Computed values

Al₂CuRu (P4/mmm, tetragonal) (biaxial ε_∥ = -2%, (100) plane) was studied in PBEsol, where its lowest optical-branch frequency at the BZ center (negative for an imaginary mode) equals 153.8 cm⁻¹. Within PBE+D3(BJ), 1T-titanium ditelluride is found to have a lowest optical-branch frequency at the BZ center (negative for an imaginary mode) of 102.1 cm⁻¹. Within optB88-vdW, delta-hafnium nitride (biaxial ε_∥ = -2.4%, (001) plane) is found to have a lowest optical-branch frequency at the BZ center (negative for an imaginary mode) of 467.0 cm⁻¹. A nanosheet of platinum diselenide was studied in PBEsol, where its lowest optical-branch frequency at the BZ center (negative for an imaginary mode) equals 177.9 cm⁻¹. Within PET-OMat-S+D3(BJ) (machine-learned potential), O₃PdSr₂ (Immm, orthorhombic) (+2% uniaxial deformation along [001], cell otherwise fixed) is found to have a lowest optical-branch frequency at the BZ center (negative for an imaginary mode) of -146.5 cm⁻¹. Ge5Si (Imm2) (-3% uniaxial strain along [100], other dimensions held) was studied in PBEsol, where its lowest optical-branch frequency at the BZ center (negative for an imaginary mode) equals 71.95 cm⁻¹. Within rev-vdW-DF2, orthorhombic tin selenide (Pnma, orthorhombic) (biaxial ε_∥ = -0.8%, (100) plane) is found to have a lowest optical-branch frequency at the BZ center (negative for an imaginary mode) of 28.90 cm⁻¹. cristobalite-type BPO4 (I-4) (+2.25% biaxial strain in the (001) plane, other dimensions held) was studied in PBEsol, where its lowest optical-branch frequency at the BZ center (negative for an imaginary mode) equals 208.6 cm⁻¹. In₂NP (P3m1, trigonal) was studied in LDA, where its lowest optical-branch frequency at the BZ center (negative for an imaginary mode) equals 58.27 cm⁻¹. Within PET-OMat-S (machine-learned potential), AuNiPtZn (F4̄3m, cubic) is found to have a lowest optical-branch frequency at the BZ center (negative for an imaginary mode) of 94.80 cm⁻¹. Within PBEsol, CuAu-I ordered In₀.₅Ga₀.₅As (P4̄m2, tetragonal) is found to have a lowest optical-branch frequency at the BZ center (negative for an imaginary mode) of 57.73 cm⁻¹. Within PET-OMat-S (machine-learned potential), NiPdSi₄ (R3̄m, rhombohedral) (remark: doubtful: it relaxed to a cell whose proportions differ from the given one's by over 8%) is found to have a lowest optical-branch frequency at the BZ center (negative for an imaginary mode) of 60.06 cm⁻¹.